compound & space group & case & functional & lattice constant a [Å] & lattice constant b [Å] & lattice constant c [Å] & density [g/cm³] & mean distance to the nearest neighbour [Å] & shortest distance from Ir to its first shell of neighbours [Å] \\
\hline
RuIr3O8 & Immm & -2% biaxial strain in the (100) plane & DFT (r2SCAN) & 6.405 & 6.235 & 6.239 & 10.74 & 1.935 & 1.936 \\